{"formula": "platinum dialuminide", "sg": "Fm3̄m, no. 225", "case": "interstitial aluminum, non-split, open-site interstitial, lowest E_f of those found", "xc": "r2SCAN + dilute-defect thermodynamics", "remark": "not checked against measurements", "effective formation energy at 300 °C in the stoichiometric crystal [eV]": 0.50, "Arrhenius formation energy at 300 °C in Al-rich material (0.2 at.% excess Al) [eV]": 0.01, "Arrhenius formation energy at 300 °C in Pt-rich material (0.2 at.% excess Pt) [eV]": 0.75}
{"formula": "Zn-doped InAs (F-43m, 6.6×10²⁰ cm⁻³, 3.7% of In sites substituted)", "case": "without spin-orbit coupling, r2SCAN+rVV10 cell size and shape kept as before doping, periodically spaced neutral dopants", "xc": "HSE06 on r2SCAN geometries", "remark": "this method missed its lab check", "theoretical bandgap shift upon doping, measured between the host-like band edges [eV]": -0.016}
{"formula": "alpha-quartz silica", "sg": "P3₂21, no. 154", "case": "yttrium at the silicon position, charge +1, spin 1, about C1 symmetry, nucleus: O with 2 Si at 1.61 Å, 5.17 Å from the atom with the most spin", "xc": "DFT-HSE06", "remark": "a lower, rearranged state exists", "l = 1 component of the spin population in the atom's PAW sphere [electrons]": 0.081}
{"formula": "aqueous conversion of [Hf(C2O4)(OH)4]²⁻ (distorted octahedral, singlet, ligand bound by 2 carboxyl O) to [Hf(C2O4)(OH)4(H2O)]²⁻ (pentagonal bipyramidal, singlet, ligand bound by 2 carboxyl O)", "case": "balanced by liquid water; ligand, in any protonation state: oxalate", "xc": "ωB97M-V/SMD//B3LYP-D4 with no outer waters", "remark": "not checked against measurements", "standard-state Gibbs free energy change (25 °C) [kJ mol⁻¹]": 22.3}